{"compound": "(11-20) Al2Sc surface", "space_group": "P6/mmm", "system": "thickness t = 11.1 Å", "method": "DFT (r2SCAN)", "average nearest-neighbor distance [Å]": 2.734, "extent of the slab's atomic coordinates along the surface normal [Å]": 9.194, "minimum interatomic distance [Å]": 2.573}
{"compound": "(10-10) Ca6NiSb2 surface", "space_group": "P-62m", "system": "thickness t = 14.2 Å", "method": "DFT (r2SCAN)", "average nearest-neighbor distance [Å]": 3.092, "extent of the slab's atomic coordinates along the surface normal [Å]": 12.69, "minimum interatomic distance [Å]": 2.942}
{"compound": "(0001) GaMg2 surface", "space_group": "P63/mmc", "system": "thickness t = 7.2 Å", "method": "DFT (r2SCAN)", "average nearest-neighbor distance [Å]": 2.939, "extent of the slab's atomic coordinates along the surface normal [Å]": 4.632, "minimum interatomic distance [Å]": 2.939}
{"compound": "(11-20) CsPo surface", "space_group": "P63/mmc", "system": "thickness t = 6.2 Å", "method": "DFT (r2SCAN)", "average nearest-neighbor distance [Å]": 3.504, "extent of the slab's atomic coordinates along the surface normal [Å]": 4.126, "minimum interatomic distance [Å]": 3.223}
{"compound": "TaW2S4Se2", "space_group": "Cm", "system": "sheet, 2 layers", "method": "r²SCAN+D3(BJ)", "average nearest-neighbor distance [Å]": 2.437, "thickness d from the bottommost to the topmost atom [Å]": 9.500, "mean interlayer d-spacing [Å]": 6.229}
{"compound": "(100) GeMn5 surface", "space_group": "Cmmm", "system": "thickness t = 7.4 Å", "method": "DFT-PBEsol", "remark": "doubtful", "average nearest-neighbor distance [Å]": 2.357, "extent of the slab's atomic coordinates along the surface normal [Å]": 5.802, "minimum interatomic distance [Å]": 2.293}
{"compound": "B3P2As", "space_group": "P3m1", "system": "(11-20) surface, 8.1 Å film", "method": "DFT (r2SCAN)", "average nearest-neighbor distance [Å]": 1.942, "extent of the slab's atomic coordinates along the surface normal [Å]": 7.138, "minimum interatomic distance [Å]": 1.897}
{"compound": "(100) CaMgPd surface", "space_group": "Pnma", "system": "thickness t = 14.5 Å", "method": "DFT (r2SCAN)", "average nearest-neighbor distance [Å]": 2.806, "extent of the slab's atomic coordinates along the surface normal [Å]": 13.84, "minimum interatomic distance [Å]": 2.553}
{"compound": "(010) Cu2HfS3 surface", "space_group": "P21/m", "system": "thickness t = 9.1 Å", "method": "DFT (r2SCAN)", "average nearest-neighbor distance [Å]": 2.277, "extent of the slab's atomic coordinates along the surface normal [Å]": 8.016, "minimum interatomic distance [Å]": 2.177}
{"compound": "(101) IrPtZr4 surface", "space_group": "P4/mcc", "system": "thickness t = 4.2 Å", "method": "DFT (r2SCAN)", "average nearest-neighbor distance [Å]": 2.608, "extent of the slab's atomic coordinates along the surface normal [Å]": 2.725, "minimum interatomic distance [Å]": 2.509}
{"compound": "(001) CoFe5Hf6 surface", "space_group": "Immm", "system": "thickness t = 6.6 Å", "method": "DFT-PBEsol", "average nearest-neighbor distance [Å]": 2.620, "extent of the slab's atomic coordinates along the surface normal [Å]": 4.450, "minimum interatomic distance [Å]": 2.549}
{"compound": "Ca2SF2", "system": "(11-20) film, about 10 Å thick (on the ordered crystal's own axes), with Zn for the outermost Ca", "method": "DFT-PBEsol", "average nearest-neighbor distance [Å]": 2.152, "thickness d from the bottommost to the topmost atom [Å]": 8.027, "minimum distance d_min from a substitution site to any atom in the rest of the slab [Å]": 1.887}
{"compound": "(101) As2CaCo2 surface", "space_group": "I4/mmm", "system": "thickness t = 7.4 Å", "method": "DFT-PBEsol", "average nearest-neighbor distance [Å]": 2.378, "extent of the slab's atomic coordinates along the surface normal [Å]": 6.500, "minimum interatomic distance [Å]": 2.209}
{"compound": "AsBa2MgSb", "system": "(100)-oriented film, ~10 Å thick, indexed on the ordered crystal's axes, outermost Ba replaced by Sr", "method": "DFT-PBEsol", "average nearest-neighbor distance [Å]": 2.908, "thickness d from the bottommost to the topmost atom [Å]": 7.758, "minimum distance d_min from a substitution site to any atom in the rest of the slab [Å]": 3.009}
{"compound": "AuIrSn4", "system": "(101)-oriented film, ~11 Å thick ({111} of the parent cubic lattice), outermost Sn replaced by Ge", "method": "DFT-PBEsol", "average nearest-neighbor distance [Å]": 2.689, "thickness d from the bottommost to the topmost atom [Å]": 9.016, "minimum distance d_min from a substitution site to any atom in the rest of the slab [Å]": 2.544}
{"compound": "(100) Ba3LaO4 surface", "space_group": "I4/mmm", "system": "thickness t = 8.0 Å", "method": "DFT (r2SCAN)", "average nearest-neighbor distance [Å]": 2.535, "extent of the slab's atomic coordinates along the surface normal [Å]": 5.752, "minimum interatomic distance [Å]": 2.359}
{"compound": "(11-20) Ba2MgSn6 surface", "space_group": "P-3m1", "system": "thickness t = 13.9 Å", "method": "DFT (r2SCAN)", "average nearest-neighbor distance [Å]": 3.096, "extent of the slab's atomic coordinates along the surface normal [Å]": 13.28, "minimum interatomic distance [Å]": 2.942}
{"compound": "(11-20) BaO6PtTe surface", "space_group": "P312", "system": "thickness t = 5.3 Å", "method": "hybrid DFT (HSE06)", "average nearest-neighbor distance [Å]": 1.907, "extent of the slab's atomic coordinates along the surface normal [Å]": 4.829, "minimum interatomic distance [Å]": 1.782}
{"compound": "(010) baddeleyite-type scandium oxyfluoride surface", "system": "thickness t = 10.2 Å", "method": "DFT (r2SCAN)", "average nearest-neighbor distance [Å]": 2.030, "extent of the slab's atomic coordinates along the surface normal [Å]": 9.309, "minimum interatomic distance [Å]": 1.872}
{"compound": "NbTi", "system": "(110)-oriented film, about 10 Å thick, with tantalum in place of the outermost niobium", "method": "DFT-PBEsol", "average nearest-neighbor distance [Å]": 2.724, "thickness d from the bottommost to the topmost atom [Å]": 7.079, "minimum distance d_min from a substitution site to any atom in the rest of the slab [Å]": 2.733}
{"compound": "(110) Al5Fe3 surface", "space_group": "P4/mmm", "system": "thickness t = 6.2 Å", "method": "DFT (r2SCAN)", "remark": "doubtful", "average nearest-neighbor distance [Å]": 2.461, "extent of the slab's atomic coordinates along the surface normal [Å]": 4.496, "minimum interatomic distance [Å]": 2.390}
{"compound": "(0001) Pt2Te surface", "space_group": "P63/mmc", "system": "thickness t = 17.4 Å", "method": "DFT (r2SCAN)", "average nearest-neighbor distance [Å]": 2.662, "extent of the slab's atomic coordinates along the surface normal [Å]": 16.01, "minimum interatomic distance [Å]": 2.604}
{"compound": "(110) Heusler AlHfNi2 surface", "space_group": "Fm-3m", "system": "thickness t = 8.5 Å", "method": "DFT-PBEsol", "average nearest-neighbor distance [Å]": 2.519, "extent of the slab's atomic coordinates along the surface normal [Å]": 6.649, "minimum interatomic distance [Å]": 2.493}
{"compound": "AuCa3Pd2", "system": "(110)-oriented film, about 7 Å thick, with copper in place of the outermost gold", "method": "DFT-PBEsol", "average nearest-neighbor distance [Å]": 2.925, "thickness d from the bottommost to the topmost atom [Å]": 5.014, "minimum distance d_min from a substitution site to any atom in the rest of the slab [Å]": 2.880}
{"compound": "ordered SnS0.4Se1.6", "space_group": "C2/m", "system": "two-dimensional (2D) nanosheet, 2-layer-thick film", "method": "HSE06+D3", "average nearest-neighbor distance [Å]": 2.645, "thickness d from the bottommost to the topmost atom [Å]": 9.531, "mean interlayer d-spacing [Å]": 6.333}
{"compound": "(110) Ir4Mo5Rh surface", "space_group": "P4/mmm", "system": "thickness t = 3.9 Å", "method": "DFT (r2SCAN)", "average nearest-neighbor distance [Å]": 2.549, "extent of the slab's atomic coordinates along the surface normal [Å]": 1.755, "minimum interatomic distance [Å]": 2.514}
{"compound": "(100) Pt8Ti surface", "space_group": "I4/mmm", "system": "thickness t = 8.3 Å", "method": "DFT (r2SCAN)", "average nearest-neighbor distance [Å]": 2.691, "extent of the slab's atomic coordinates along the surface normal [Å]": 6.888, "minimum interatomic distance [Å]": 2.660}
{"compound": "(100) tetragonal barium yttrium tantalate surface", "system": "thickness t = 8.9 Å", "method": "hybrid DFT (HSE06)", "average nearest-neighbor distance [Å]": 2.098, "extent of the slab's atomic coordinates along the surface normal [Å]": 8.101, "minimum interatomic distance [Å]": 1.846}
{"compound": "(100) B3N2P surface", "space_group": "I-4m2", "system": "thickness t = 4.2 Å", "method": "DFT (r2SCAN)", "average nearest-neighbor distance [Å]": 1.595, "extent of the slab's atomic coordinates along the surface normal [Å]": 3.568, "minimum interatomic distance [Å]": 1.484}
{"compound": "(110) PbS2SeSn2 surface", "space_group": "Cmc21", "system": "thickness t = 17.0 Å", "method": "hybrid DFT (HSE06)", "average nearest-neighbor distance [Å]": 2.660, "extent of the slab's atomic coordinates along the surface normal [Å]": 15.56, "minimum interatomic distance [Å]": 2.563}
{"compound": "SnBiSe", "space_group": "P3m1", "system": "sheet, 2 layers", "method": "r²SCAN+rVV10", "average nearest-neighbor distance [Å]": 2.864, "thickness d from the bottommost to the topmost atom [Å]": 21.49, "mean interlayer d-spacing [Å]": 11.87}
{"compound": "WMoAl2", "space_group": "P4mm", "system": "(110) surface, 4.6 Å film", "method": "DFT (r2SCAN)", "average nearest-neighbor distance [Å]": 2.568, "extent of the slab's atomic coordinates along the surface normal [Å]": 2.561, "minimum interatomic distance [Å]": 2.441}